Computed values

Q: What does PBEsol give for Ir2P (space group Fm-3m) (remark: not checked against measurements; the lattice has imaginary phonons at 295 K in one or more functionals)?
A: The ρ₀λ product (constant mean free path approximation) is 9.10 ×10⁻¹⁶ Ω m².

Task: estimate the r²SCAN + spin-orbit coupling result for Ca2Pt2Cd (space group Immm) (crystal structure from r²SCAN, cell edges a, b, c in order of increasing length).
Answer: ρ₀λ product along a (constant mean free path approximation) 12.1 ×10⁻¹⁶ Ω m², ρ₀λ product along b (constant mean free path approximation) 16.3 ×10⁻¹⁶ Ω m², product of bulk resistivity and electron mean free path for current along c, with constant mean free path 22.9 ×10⁻¹⁶ Ω m² and ρλ product (constant mean free path, from the direction-averaged conductivity) 16.0 ×10⁻¹⁶ Ω m²

Task: estimate the LAK result for Li2AuGa (space group F-43m) (r2SCAN-optimized geometry).
Answer: ρ₀λ product (constant mean free path approximation) 8.92 ×10⁻¹⁶ Ω m²

Task: estimate the HSE06 result for ScAuSi (space group P-6m2) (r2SCAN-optimized geometry).
Answer: ρ₀λ product along a (constant mean free path approximation) 124 ×10⁻¹⁶ Ω m², product of bulk resistivity and electron mean free path for current along c, with constant mean free path 137 ×10⁻¹⁶ Ω m² and ρλ product (constant mean free path, from the direction-averaged conductivity) 128 ×10⁻¹⁶ Ω m²